Relaxed structures from a DFT study of interstitial O near the interface of amorphous Al2O3 on amorphous In3GaZn2O8

They can include metastable forms and reference structures, such as a clean host or a free molecule. Learned potentials proposed many of the starting structures, and made any amorphous part.

A periodic cell (Al52Ga10In30O159Zn20, charge +2), relaxed in r2SCAN:
271
Lattice="11 0 0 0 11 0 0 0 26.1985" pbc="T T T"
O 0.333 10.075 0.216
O 7.536 9.469 0.262
In 8.239 3.506 0.393
In 2.555 3.75 0.642
O 5.547 7.154 0.628
Zn 6.909 0.226 0.808
Zn 3.589 0.347 0.779
O 9.24 5.164 1.002
Ga 5.732 5.265 1.041
In 3.476 7.457 1.096
In 9.4 9.124 1.08
O 5.978 3.193 1.162
O 1.33 7.745 1.167
O 3.858 5.218 1.423
In 0.092 6.05 1.399
Zn 0.058 2.42 1.62
O 9.19 2.245 1.723
O 3.281 9.678 1.732
O 3.307 2.042 1.926
Zn 1.347 9.722 1.954
O 1.053 3.965 2.272
O 9.445 7.496 2.403
O 5.853 0.103 2.452
O 0.873 0.795 2.57
O 8.868 10.533 2.581
Zn 8.478 5.721 2.699
In 5.335 2.125 2.8
O 6.544 5.627 2.75
O 3.967 7.278 3.16
Zn 4.141 5.203 3.411
Ga 10.342 0.101 3.515
Ga 2.35 1.536 3.47
Zn 8.891 2.734 3.54
In 4.314 9.471 3.542
O 0.581 6.518 3.598
O 0.255 9.445 3.631
O 7.178 1.977 3.926
O 9.461 4.509 4.01
Ga 10.215 7.744 4.103
In 7.292 10.704 4.138
O 4.726 3.542 4.229
O 3.563 0.373 4.276
In 0.668 4.449 4.297
Zn 2.323 7.137 4.251
O 6.162 8.94 4.259
In 6.453 6.896 4.523
O 10.073 1.514 4.622
O 2.662 5.303 4.804
O 1.795 2.578 4.895
O 8.569 7.132 5.009
O 2.949 8.728 5.204
Zn 1.199 9.518 5.367
In 6.353 2.864 5.625
O 8.877 10.172 5.567
O 6.899 4.985 5.665
O 10.883 8.104 5.891
Zn 4.356 0.469 6.027
O 6.399 0.515 5.984
In 3.197 3.863 6.11
In 8.999 5.005 6.051
O 5.151 6.868 6.192
O 0.143 4.848 6.3
In 9.206 1.033 6.482
Zn 1.188 1.637 6.529
O 4.537 2.344 6.595
O 8.176 2.95 6.749
In 8.923 8.409 6.82
O 1.122 10.707 6.851
Zn 0.43 6.573 7.04
In 3.91 8.219 7.057
Zn 5.895 5.476 7.256
O 10.627 2.12 7.489
O 4.36 10.241 7.562
O 9.406 6.429 7.654
O 2.143 2.864 7.751
O 1.809 7.776 7.857
O 7.192 8.723 7.918
O 4.202 4.714 7.991
In 6.496 10.75 7.971
Ga 0.944 9.485 8.194
O 8.425 0.562 8.396
In 4.047 2.546 8.654
In 7.798 2.782 8.835
O 10.2 9.171 8.778
O 5.982 1.707 8.886
O 6.841 4.849 8.855
In 0.391 3.104 9.12
Zn 8.653 5.614 9.231
O 4.446 7.926 9.153
O 9.435 3.873 9.763
Zn 2.261 7.516 9.787
In 6.612 8.138 9.832
O 1.863 9.662 9.806
In 4.022 10.008 9.787
O 3.42 0.994 9.888
In 4.798 5.313 9.937
O 6.122 10.172 10.149
In 9.32 0.141 10.223
O 10.993 1.329 10.308
Ga 10.144 8.098 10.323
O 1.816 3.932 10.373
O 8.518 7.209 10.396
Zn 1.678 0.506 10.538
O 4.641 3.339 10.64
O 0.516 6.96 10.637
O 7.933 1.694 10.827
Zn 5.915 1.546 10.861
O 3.198 6.366 11.03
O 6.036 6.498 11.105
Ga 3.061 3.045 11.541
O 9.84 9.541 11.519
In 9.039 3.049 11.893
In 1.376 5.431 11.862
O 3.781 9.507 11.958
O 2.147 1.561 12.117
Zn 7.837 6.495 12.156
In 4.538 7.437 12.287
O 10.906 3.768 12.464
O 7.936 4.64 12.643
O 5.35 1.215 12.653
O 6.271 8.538 12.698
Zn 5.542 10.325 12.783
O 2.879 4.273 12.882
O 9.874 1.378 13.123
Ga 0.624 1.94 13.052
Ga 9.888 9.01 13.3
O 8.706 7.595 13.518
In 2.495 9.351 13.569
O 1.305 0.157 13.823
O 0.599 8.471 13.794
O 0.675 5.774 13.883
O 3.435 7.48 13.994
Ga 5.905 2.033 14.186
O 5.663 3.881 14.218
Al 10.892 4.269 14.196
Al 7.488 4.246 14.316
O 7.715 2.435 14.429
Zn 3.856 4.496 14.43
In 7.108 8.499 14.618
O 0.868 2.877 14.653
O 6.306 10.444 14.67
O 9.364 9.924 14.845
O 0.717 0.065 15.036
O 9.376 4.522 15.034
Al 0.659 7.124 14.951
In 9.188 1.084 15.166
O 7.227 5.735 15.371
O 2.924 9.399 15.635
O 5.242 1.576 15.91
O 10.153 7.27 15.894
Al 3.598 7.621 15.859
O 4.02 5.77 15.956
Al 8.914 5.989 15.99
O 5.568 7.699 15.963
O 1.876 6.843 16.149
O 2.988 3.512 16.236
Al 6.133 0.066 16.293
Al 1.183 2.611 16.4
Al 5.733 5.87 16.437
Al 9.712 8.973 16.357
Al 1.794 10.45 16.476
O 8.032 8.466 16.648
O 10.363 2.074 16.66
Al 2.326 5.168 16.703
O 7.824 0.395 16.768
O 2.041 1.142 16.876
Al 4.521 2.861 16.944
O 0.62 4.298 16.953
O 0.225 9.679 17.054
O 5.716 4.176 17.222
Al 9.757 3.577 17.404
O 5.441 9.86 17.395
O 8.852 5.157 17.546
Al 6.489 8.291 17.512
O 8.024 2.873 17.831
O 3.763 7.782 17.845
O 6.574 6.426 17.987
Al 7.237 4.432 18.133
O 2.547 10.245 18.218
Al 7.9 1.213 18.337
O 4.181 2.038 18.447
O 2.49 5.308 18.45
Al 4.063 9.411 18.391
Al 2.518 1.17 18.746
O 1.405 2.589 18.841
Al 0.768 9.612 18.789
Al 2.666 6.963 18.971
Al 1.083 4.372 19.145
O 6.447 0.61 19.168
O 10.178 3.502 19.19
O 1.287 7.995 19.22
O 6.78 8.57 19.262
O 9.306 0.888 19.374
O 10.104 9.098 19.369
O 0.001 5.757 19.471
O 0.772 0.226 19.598
Al 10.859 1.862 19.569
Al 7.171 6.832 19.708
O 7.465 4.745 19.88
Al 5.055 1.564 19.968
Al 9.39 5.04 19.982
Al 10.611 7.435 19.957
O 8.88 6.813 20.058
O 4.486 9.377 20.159
Al 6.341 10.018 20.318
Al 9.427 10.384 20.318
O 3.332 0.895 20.399
O 3.41 6.788 20.552
O 1.811 4.329 20.921
O 5.9 6.413 20.887
O 5.878 2.853 20.97
O 7.921 10.244 21.111
O 0.396 1.929 21.306
Al 6.099 4.655 21.327
Al 4.791 7.782 21.318
O 5.529 0.386 21.397
Al 0.908 0.218 21.524
Al 3.753 10.504 21.505
O 2.032 9.846 21.563
O 9.8 4.641 21.66
Al 2.919 5.515 21.661
O 0.102 7.432 21.667
O 10.364 10.437 21.786
O 6.124 8.807 21.983
Al 1.347 3.11 22.114
O 4.335 4.591 22.216
Al 6.466 1.696 22.305
Al 1.663 8.177 22.417
Al 0.077 5.754 22.566
O 3.583 8.289 22.592
O 8.133 2.272 22.689
Al 7.51 9.575 22.69
O 7.149 4.85 22.833
O 1.856 6.324 22.813
O 2.744 2.421 23.007
Al 8.766 4.051 22.974
O 3.945 10.921 23.316
O 0.625 4.065 23.355
O 0.99 0.447 23.458
Al 4.117 3.413 23.523
O 8.931 8.887 23.5
Al 10.389 9.989 23.47
O 6.998 0.086 23.597
O 5.556 2.392 23.696
O 9.813 5.879 23.828
Al 2.627 0.882 23.906
O 0.705 8.822 23.879
O 4.965 6.436 24.081
Al 6.512 5.755 24.238
Al 4.105 7.906 24.218
Al 8.485 1.468 24.265
Al 5.375 10.798 24.368
Al 9.209 7.367 24.452
O 9.792 0.312 24.595
O 9.3 3.346 24.6
O 5.35 9.092 24.829
O 7.513 7.099 24.864
Al 0.019 3.876 24.977
O 3.979 3.39 25.306
O 2.779 8.046 25.349
Al 0.496 0.622 25.369
O 2.315 0.645 25.582
Al 5.657 2.588 25.6
O 6.554 4.589 25.573
Al 0.99 8.417 25.636
O 7.426 1.774 25.671
O 5.156 0.763 25.847
O 10.236 7.767 25.826
Al 6.514 8.205 25.838
O 0.417 2.348 25.865
O 0.998 4.966 25.975

A periodic cell (Al52Ga10In30O159Zn20, charge +2), relaxed in r2SCAN:
271
Lattice="11 0 0 0 11 0 0 0 26.1985" pbc="T T T"
O 0.339 10.086 0.221
O 7.551 9.467 0.269
In 8.234 3.477 0.461
O 5.542 7.156 0.638
In 2.564 3.732 0.672
Zn 6.935 0.227 0.822
Zn 3.6 0.336 0.791
O 9.264 5.141 0.983
Ga 5.739 5.266 1.06
In 3.469 7.443 1.101
In 9.412 9.123 1.112
O 6 3.165 1.184
O 1.332 7.743 1.157
O 3.87 5.202 1.439
In 0.113 6.029 1.407
Zn 0.062 2.382 1.646
O 3.292 9.667 1.738
O 9.195 2.192 1.751
O 3.32 2.017 1.938
Zn 1.359 9.734 1.952
O 1.069 3.928 2.274
O 9.487 7.456 2.377
O 5.876 0.08 2.451
O 0.888 0.774 2.622
O 8.89 10.502 2.636
O 6.567 5.617 2.749
Zn 8.5 5.693 2.692
In 5.346 2.088 2.822
O 3.998 7.255 3.155
Zn 4.165 5.173 3.43
Ga 2.384 1.511 3.496
In 4.362 9.46 3.53
Ga 10.356 0.079 3.586
Zn 8.921 2.675 3.583
O 0.629 6.475 3.577
O 0.262 9.411 3.602
O 7.188 1.93 3.953
O 9.489 4.474 3.988
Ga 10.251 7.695 4.079
O 4.735 3.506 4.243
In 7.322 10.696 4.186
O 3.65 0.382 4.29
In 0.696 4.414 4.302
Zn 2.372 7.105 4.267
O 6.205 8.938 4.253
In 6.474 6.889 4.531
O 10.076 1.478 4.711
O 2.687 5.274 4.828
O 1.812 2.549 4.91
O 8.593 7.112 4.965
O 3.037 8.711 5.187
Zn 1.257 9.452 5.283
In 6.374 2.842 5.637
O 6.913 4.94 5.647
O 8.918 10.163 5.616
O 10.947 8.037 5.835
In 9.009 4.969 6.012
Zn 4.397 0.457 6.068
O 6.456 0.504 6.078
In 3.198 3.826 6.14
O 5.226 6.911 6.222
O 0.151 4.752 6.314
Zn 1.213 1.541 6.511
In 9.197 0.977 6.61
O 4.575 2.329 6.638
O 8.212 2.909 6.778
In 8.966 8.382 6.802
O 1.352 10.61 6.768
Zn 0.449 6.506 7.013
In 3.938 8.23 7.07
Zn 5.895 5.44 7.233
O 9.385 6.396 7.56
O 10.729 1.73 7.688
O 4.377 10.306 7.687
O 2.164 2.797 7.764
O 1.873 7.671 7.799
O 7.2 8.777 7.876
O 4.193 4.69 7.992
Ga 0.98 9.383 8.053
In 6.54 10.793 8.091
O 10.276 8.943 8.549
O 8.418 0.632 8.674
In 4.029 2.542 8.69
In 7.765 2.817 8.83
O 6.842 4.843 8.877
O 5.919 1.698 9.033
In 0.415 3.004 9.089
Zn 8.601 5.72 9.148
O 4.396 7.888 9.146
O 9.527 4.009 9.6
In 6.569 8.088 9.704
O 1.888 9.63 9.67
Zn 2.254 7.448 9.758
In 3.962 10.119 9.811
In 4.771 5.393 9.886
Ga 10.169 8.09 10.22
O 6.095 10.091 10.232
O 3.137 1.24 10.307
O 1.746 3.866 10.407
O 8.502 7.249 10.37
O 0.504 6.876 10.561
Zn 1.393 0.17 10.704
In 9.179 0.404 10.675
O 10.978 1.509 10.686
O 4.62 3.455 10.676
O 7.918 2.149 10.949
Zn 5.956 2.022 11.017
O 3.162 6.274 11.081
O 5.986 6.581 11.068
O 9.993 9.57 11.303
Ga 2.995 2.836 11.373
In 9.043 3.735 11.637
O 3.82 9.491 11.835
In 1.383 5.347 11.854
Zn 7.781 6.899 12.251
In 4.482 7.467 12.269
Zn 5.72 10.246 12.315
O 1.488 0.29 12.629
O 5.574 1.104 12.606
O 10.802 3.495 12.62
O 7.835 4.971 12.671
Ga 0.182 1.581 12.844
O 6.243 8.476 12.823
O 2.674 3.72 12.938
O 9.622 0.519 12.956
Ga 9.982 9.528 13.247
O 8.777 8.072 13.46
In 2.463 9.624 13.475
O 0.6 5.693 13.743
O 0.601 8.635 13.767
O 3.321 7.651 13.891
O 3.846 0.606 14.127
O 5.752 3.625 14.148
O 3.128 1.593 14.315
Ga 6.132 1.73 14.274
Al 7.506 4.219 14.277
O 7.886 2.408 14.419
Zn 3.916 4.016 14.363
Al 10.968 4.098 14.393
O 0.297 2.224 14.657
Al 0.635 7.142 14.749
In 7.173 8.701 14.66
O 6.536 10.697 14.754
O 9.327 4.51 14.929
O 9.636 10.066 15.078
In 9.235 1.086 15.284
O 7.206 5.688 15.368
O 2.955 9.476 15.581
O 4.017 5.758 15.727
Al 3.561 7.637 15.703
O 10.156 7.208 15.816
Al 8.925 5.914 15.934
O 5.583 7.723 15.931
O 1.868 6.879 15.978
O 5.425 1.611 16.092
O 0.767 4.294 16.081
O 3.074 3.44 16.195
Al 1.056 2.508 16.346
Al 5.69 5.898 16.344
Al 6.244 0.094 16.45
Al 2.356 5.159 16.445
Al 9.807 8.903 16.377
Al 1.9 10.35 16.604
O 8.08 8.493 16.665
O 1.931 1.061 16.811
O 7.912 0.405 16.949
O 10.307 2.108 16.942
Al 4.558 2.859 16.993
O 0.343 9.612 17.077
O 5.627 4.264 17.25
O 5.475 9.821 17.398
O 8.807 5.098 17.515
Al 6.529 8.267 17.499
Al 9.437 3.447 17.596
O 3.724 7.762 17.784
O 7.8 2.881 18.018
O 6.578 6.432 17.983
Al 7.117 4.548 18.168
O 2.317 5.3 18.248
O 2.624 10.258 18.275
Al 4.107 9.353 18.392
Al 7.832 1.204 18.494
O 4.124 2.056 18.494
O 1.354 2.668 18.704
Al 2.478 1.191 18.757
Al 0.788 9.617 18.839
Al 2.624 6.92 18.879
O 6.359 0.568 19.208
O 10.121 3.528 19.241
O 1.284 7.984 19.229
Al 1.139 4.39 19.27
O 6.758 8.565 19.272
O 10.126 9.133 19.401
O 0.798 0.283 19.538
O 9.274 0.927 19.483
Al 10.84 1.88 19.525
O 0.014 5.745 19.52
Al 7.163 6.849 19.736
O 7.449 4.808 19.913
Al 5 1.573 20.02
Al 9.376 5.069 20.027
O 8.888 6.839 20.031
Al 10.62 7.448 19.98
O 4.463 9.364 20.169
Al 6.306 10 20.354
Al 9.408 10.391 20.36
O 3.269 0.928 20.45
O 3.398 6.732 20.466
O 1.884 4.296 20.93
O 5.883 6.424 20.905
O 5.88 2.853 20.989
O 7.897 10.233 21.129
O 0.438 1.97 21.25
Al 4.758 7.779 21.286
O 5.485 0.39 21.426
Al 6.091 4.664 21.362
Al 0.924 0.26 21.54
O 2.005 9.841 21.538
Al 3.726 10.509 21.517
O 9.788 4.669 21.69
Al 2.937 5.536 21.674
O 0.064 7.456 21.695
O 10.373 10.48 21.797
O 6.092 8.807 21.979
Al 1.366 3.106 22.151
O 4.346 4.61 22.234
Al 6.464 1.684 22.341
Al 1.634 8.184 22.418
Al 0.058 5.774 22.597
O 3.557 8.246 22.571
O 8.132 2.285 22.706
Al 7.472 9.569 22.712
O 1.838 6.321 22.797
O 7.144 4.864 22.86
O 2.773 2.458 23.037
Al 8.762 4.074 23.011
O 3.921 10.898 23.331
O 1.02 0.518 23.432
O 0.61 4.067 23.363
O 8.909 8.883 23.494
Al 10.359 9.98 23.468
O 6.964 0.085 23.587
Al 4.137 3.448 23.561
O 5.562 2.409 23.717
Al 2.649 0.915 23.927
O 9.792 5.878 23.855
O 0.708 8.861 23.88
O 4.944 6.415 24.108
Al 4.097 7.896 24.212
Al 8.534 1.525 24.29
Al 6.5 5.755 24.273
Al 5.361 10.788 24.378
Al 9.189 7.371 24.473
O 9.809 0.32 24.581
O 9.306 3.337 24.617
O 5.352 9.078 24.82
O 7.497 7.106 24.877
Al 0.025 3.871 25.002
O 3.991 3.387 25.337
O 2.774 8.053 25.341
Al 0.508 0.622 25.369
O 2.321 0.642 25.591
Al 5.668 2.579 25.623
O 6.558 4.585 25.601
Al 0.989 8.431 25.642
O 7.44 1.765 25.678
O 5.158 0.757 25.849
O 10.234 7.796 25.814
O 0.417 2.34 25.878
Al 6.509 8.213 25.861
O 1.022 4.959 25.979

A periodic cell (Al52Ga10In30O159Zn20), relaxed in r2SCAN:
271
Lattice="11 0 0 0 11 0 0 0 26.1985" pbc="T T T"
O 0.365 10.086 0.218
O 7.565 9.489 0.252
In 8.261 3.54 0.403
In 2.574 3.747 0.646
O 5.558 7.173 0.622
Zn 3.64 0.341 0.79
Zn 6.977 0.255 0.83
O 9.25 5.203 1.012
Ga 5.748 5.283 1.052
In 3.486 7.463 1.111
In 9.419 9.123 1.093
O 6.004 3.207 1.156
O 1.337 7.746 1.169
O 3.871 5.224 1.418
In 0.114 6.042 1.433
Zn 0.061 2.438 1.634
O 9.194 2.257 1.719
O 3.295 9.678 1.749
O 3.313 2.046 1.918
Zn 1.36 9.733 1.968
O 1.057 3.991 2.277
O 5.865 0.127 2.43
O 9.452 7.508 2.422
O 0.875 0.806 2.565
O 8.862 10.542 2.57
Zn 8.473 5.743 2.718
In 5.354 2.136 2.796
O 6.543 5.643 2.757
O 3.947 7.258 3.175
Zn 4.126 5.185 3.422
Ga 10.338 0.11 3.506
Ga 2.354 1.554 3.474
Zn 8.874 2.738 3.544
O 0.573 6.52 3.626
O 0.25 9.453 3.631
In 4.287 9.453 3.589
O 7.173 1.973 3.957
O 9.446 4.516 4.017
Ga 10.193 7.745 4.135
O 4.72 3.529 4.205
O 6.164 8.922 4.199
In 7.266 10.704 4.153
O 3.541 0.367 4.277
In 0.651 4.44 4.322
Zn 2.318 7.124 4.298
O 10.053 1.51 4.614
In 6.418 6.887 4.577
O 2.66 5.293 4.828
O 1.774 2.586 4.887
O 8.54 7.132 5.025
O 2.957 8.712 5.232
Zn 1.192 9.491 5.367
In 6.31 2.876 5.645
O 8.833 10.159 5.577
O 6.847 4.995 5.689
O 10.846 8.109 5.906
O 6.324 0.485 5.981
Zn 4.292 0.505 6.051
In 8.956 4.997 6.064
In 3.136 3.905 6.209
O 0.109 4.839 6.314
O 5.176 6.949 6.289
In 9.157 1.043 6.472
Zn 1.179 1.592 6.515
O 4.5 2.38 6.612
O 8.142 2.954 6.748
O 1.218 10.659 6.849
In 8.86 8.414 6.867
Zn 0.384 6.571 7.063
In 3.887 8.253 7.147
Zn 5.863 5.485 7.329
O 10.627 1.913 7.555
O 4.276 10.301 7.611
O 2.108 2.851 7.732
O 9.365 6.428 7.66
O 1.788 7.759 7.865
In 6.408 10.749 8.001
O 4.16 4.731 8.072
O 7.169 8.742 8.061
Ga 0.929 9.473 8.194
O 8.338 0.544 8.362
In 3.98 2.547 8.703
O 10.165 9.142 8.742
O 5.934 1.717 8.894
In 7.772 2.758 8.855
O 6.816 4.801 8.917
In 0.371 3.015 9.102
Zn 8.621 5.572 9.235
O 4.355 8.05 9.279
O 9.438 3.833 9.696
Zn 2.259 7.499 9.81
O 1.77 9.661 9.834
In 3.907 10.125 9.859
O 3.206 1.09 9.996
In 6.551 8.209 10.023
In 9.263 0.046 10.128
In 4.816 5.189 10.053
O 6.021 10.268 10.186
Ga 10.127 8.005 10.268
O 10.811 1.355 10.429
O 1.822 3.723 10.395
O 8.475 7.159 10.4
O 0.508 6.883 10.591
Zn 1.455 0.437 10.684
O 4.622 3.235 10.707
Zn 5.959 1.59 10.904
O 7.953 1.624 10.864
O 3.174 6.292 11.038
O 5.987 6.46 11.187
O 9.804 9.461 11.443
Ga 2.999 2.735 11.564
In 1.41 5.294 11.841
In 9.266 2.865 11.855
O 3.654 9.548 11.998
Zn 7.852 6.236 12.092
O 2.094 1.281 12.335
In 4.425 7.485 12.265
O 10.828 3.997 12.431
O 6.198 8.63 12.531
O 7.933 4.405 12.586
O 5.268 1.262 12.672
O 2.885 4.074 12.84
Zn 5.413 10.378 12.765
Ga 9.812 8.857 13.192
O 10.044 1.372 13.347
O 8.61 7.445 13.438
Ga 0.857 1.468 13.638
In 2.394 9.488 13.648
O 0.539 8.437 13.745
O 0.857 5.71 14.005
O 3.336 7.552 13.973
Ga 5.884 2.014 14.211
Al 10.931 4.249 14.154
O 5.66 3.855 14.255
Al 7.516 4.155 14.288
Zn 3.815 4.413 14.385
O 7.695 2.356 14.507
In 7.018 8.486 14.464
O 9.102 9.83 14.598
O 6.2 10.418 14.647
O 1.36 0.006 14.653
O 0.943 2.931 14.742
O 9.416 4.514 15.027
Al 0.704 7.133 14.953
In 9.185 1.023 15.252
O 7.225 5.662 15.325
O 3.137 9.417 15.705
O 10.141 7.306 15.832
Al 3.622 7.643 15.811
O 5.201 1.552 15.938
O 3.996 5.765 15.875
Al 8.897 6.002 15.923
O 5.537 7.651 15.874
Al 9.457 8.95 16.127
O 1.897 6.937 16.214
Al 6.107 0.042 16.267
O 2.998 3.546 16.29
Al 2.017 10.626 16.296
Al 5.721 5.819 16.351
Al 1.22 2.692 16.505
O 7.902 8.321 16.517
O 10.399 2.133 16.685
Al 2.357 5.231 16.691
O 7.794 0.37 16.77
O 2.091 1.223 16.945
O 10.254 10.317 16.918
Al 4.517 2.862 16.964
O 0.655 4.37 17.049
O 0.592 9.685 17.017
O 5.713 4.168 17.205
Al 9.757 3.625 17.389
O 5.485 9.842 17.387
O 8.851 5.195 17.51
Al 6.41 8.225 17.46
O 8.028 2.891 17.821
O 3.901 7.773 17.886
O 6.547 6.395 17.953
Al 7.239 4.465 18.102
Al 7.923 1.224 18.325
O 2.677 10.329 18.269
O 2.567 5.336 18.448
Al 4.126 9.421 18.397
O 4.217 2.078 18.497
Al 2.557 1.209 18.783
Al 0.963 9.662 18.828
O 1.434 2.643 18.862
Al 2.778 6.972 18.983
Al 1.115 4.429 19.089
O 6.475 0.62 19.167
O 10.178 3.546 19.182
O 1.419 8.021 19.239
O 6.79 8.56 19.212
O 9.332 0.929 19.382
O 10.272 9.146 19.368
O 0.043 5.803 19.45
O 0.836 0.291 19.596
Al 10.879 1.917 19.56
Al 7.206 6.841 19.667
O 7.496 4.787 19.857
Al 10.686 7.477 19.934
Al 5.1 1.586 19.991
Al 9.429 5.089 19.956
O 8.923 6.864 20.013
O 4.542 9.402 20.178
Al 6.391 10.026 20.28
Al 9.503 10.403 20.279
O 3.37 0.948 20.461
O 3.48 6.801 20.583
O 1.837 4.382 20.927
O 5.96 6.441 20.891
O 5.937 2.88 20.979
O 7.985 10.206 21.055
O 0.417 1.973 21.308
Al 6.152 4.685 21.322
Al 4.848 7.805 21.335
O 5.598 0.406 21.403
Al 0.95 0.267 21.518
O 2.06 9.876 21.549
Al 3.797 10.523 21.513
O 9.834 4.69 21.64
Al 2.957 5.541 21.681
O 0.145 7.463 21.656
O 10.398 10.492 21.78
O 6.174 8.824 22.002
Al 1.377 3.153 22.104
O 4.377 4.609 22.222
Al 6.522 1.723 22.31
Al 1.696 8.202 22.407
Al 0.115 5.795 22.546
O 3.619 8.339 22.596
O 8.183 2.316 22.699
Al 7.567 9.606 22.66
O 7.188 4.881 22.839
O 1.898 6.357 22.833
O 2.765 2.459 23.02
Al 8.824 4.118 22.984
O 3.988 10.957 23.316
O 0.641 4.095 23.352
O 1.034 0.47 23.457
Al 4.155 3.43 23.522
O 8.977 8.922 23.49
Al 10.437 10.026 23.459
O 7.052 0.11 23.582
O 5.595 2.409 23.697
O 9.821 5.911 23.796
Al 2.667 0.911 23.909
O 0.743 8.85 23.878
O 4.993 6.473 24.065
Al 6.536 5.785 24.238
Al 4.125 7.938 24.223
Al 8.541 1.515 24.27
Al 9.231 7.4 24.439
Al 5.425 10.823 24.36
O 9.84 0.346 24.596
O 9.343 3.381 24.613
O 5.368 9.122 24.837
O 7.536 7.133 24.858
Al 0.066 3.884 24.981
O 4.01 3.402 25.305
Al 0.543 0.632 25.38
O 2.802 8.062 25.36
O 2.361 0.648 25.584
Al 5.688 2.599 25.602
O 6.577 4.624 25.577
Al 1.01 8.429 25.639
O 7.464 1.802 25.665
O 5.195 0.78 25.841
O 10.253 7.792 25.814
Al 6.532 8.231 25.841
O 0.469 2.362 25.873
O 1.024 4.981 25.982
